{"formula": "Rb2Tl2GeO4", "sg": "P21/m, monoclinic", "xc": "hybrid DFT (HSE06)", "calculated minimum direct energy gap [eV]": 2.47, "calculated fundamental gap including spin–orbit effects [eV]": 2.38, "calculated direct gap Eg,dir with spin-orbit coupling included [eV]": 2.41}
{"formula": "Sr2Sc2O5", "sg": "C2/m", "xc": "GW (G0W0 from r2SCAN)", "calculated minimum direct energy gap [eV]": 5.86, "QP weight at the VBM": 0.76, "QP renormalization factor Z_CBM": 0.84, "calculated fundamental gap including spin–orbit effects [eV]": 5.80, "calculated direct gap Eg,dir with spin-orbit coupling included [eV]": 5.86}